Computed values

* In2BiSbS2 in Cm: HSE06+D3(BJ) softest optical mode frequency at q = 0 (negative if unstable) 49.29 cm-1
* NiAl3 in C2/m, +2% uniaxial strain along [100]: HSE06 (remark: doubtful: it relaxed to a cell whose proportions differ from the given one's by over 8%) calculated band-gap energy 0.00 eV; vs experiment: unstrained NiAl3 (Pnma): band gap 0 eV (metallic, no gap)
* BaPbCdO2Br2 in Cm: r2SCAN+rVV10 calculated Eg^dir 3.115 eV
* AlScIn2N4 in P2/m: r2SCAN calculated Eg^dir 1.920 eV
* BaCa3Se4 in Cmmm, on the lattice of BaCa3S4: PBEsol calculated Eg^dir 1.443 eV
* K2PtS2 in Cmc21: r2SCAN εs 8.2
* In3AlAs2Sb2 in Pmm2, ε_[010] = +3%, uniaxial: r2SCAN (remark: without LO-TO splitting) ω_max(Γ) 316 cm-1
* HfTa3Si2 in Fmm2: BEEF-vdW volume 16.7 Å3/atom